Simulation summary

Formula  Symmetry  System  Theory  Remark  Result  expt.
Bi3Tl2Pt4I3  #8  atomically thin sheet, N = 2 layers  HSE  -  calculated lowest direct band-gap energy E_dir 1.248 eV  -
β-cobalt(001) slab  -  8.7-Å-thick slab  r²SCAN  -  electronic density of states near the Fermi level (within about 0.2 eV) 0.665 states/eV per atom; spin polarisation in the vicinity of the Fermi level -61.74 %; largest atomic spin magnetic moment 2.026 μ_B  -
Cr2F3Cl3  -  Co substituting for Cr in a sheet, 12.5% Co  GGA-PBEsol  -  net spin magnetic moment per cell 21 μ_B; largest atomic spin magnetic moment 2.700 μ_B  -
Be4TeSe3  P-43m  -  PW91  doubtful: it includes the strain energy of another functional's geometry  mixing energy relative to BeTe and BeSe in the F-43m structure 31.25 meV atom⁻¹  -
ZrTiSi2  -  (100) film, about 7 Å thick (on the ordered crystal's own axes), with Ta for the outermost Ti  GGA-PBE  -  electronic density of states near the Fermi level (within about 0.2 eV) 0.650 states/eV per atom  -
MoTaS4  #187  substitutional As on the S site (next to 3 Ta), 25% As substitution  PBE+D3(BJ)  -  a-axis length 3.134 Å; lattice constant c 12.71 Å; mean distance between the dopant and its 3 nearest neighbours 2.783 Å; lattice volume change on a per-atom basis -0.110 %  -
CoFe  Cmme  (010) surface, 7.9 Å film  GGA-PBEsol  -  specific surface energy 2.66 J m⁻²  -
boron nitride  #187  substitutional Be on the B site (site 1 of 2), 1 of 18 replaced  rev-vdW-DF2  doubtful  net spin magnetic moment per cell 0.362 μ_B; largest atomic spin magnetic moment 0.028 μ_B  -
Si7C  #215  neutral C on the Si site (next to 1 C), simulation box of 32 atoms  LDA  -  electronic density of states near the Fermi level (within about 0.4 eV) 0.111 states/eV per atom  -
AlIn2N3(100) slab  #36  15.4-Å-thick slab  GGA-PBE  -  EA 4.41 eV  -
Al2GaSb3  #156  neutral Sb vacancy (next to 4 Al), 24-atom supercell, referenced to the pure elements  PET-OMat-S (machine-learned potential)  -  defect formation energy 3.14 eV  -
InB3N4  P-43m  -  GGA-PBEsol  -  volume per atom 8.0 Å³ per atom  -
Ga2InAs3(010) slab  #44  6.2-Å-thick slab  GGA-PBE  -  ionization potential 4.98 eV  -
molybdenum mononitride  #194  substitutional Bi on the Mo site (site 2 of 2), 1 of 16 replaced  MACE-MPA-0 (machine-learned potential)  -  substitutional energy 5.10 eV  -
moissanite-6H (silicon carbide)  -  neutral C on the Si site (site 1 of 3), simulation box of 48 atoms  GLLB-SC  -  calculated widest DOS gap near the Fermi level E_F 2.486 eV; calculated HOMO-LUMO gap 2.486 eV  undoped SiC (6H, P63mc): band gap 3.0 eV (298 K)
ZnSn3O4  #25  -  LDA  -  volume per atom 16.7 Å³ per atom  -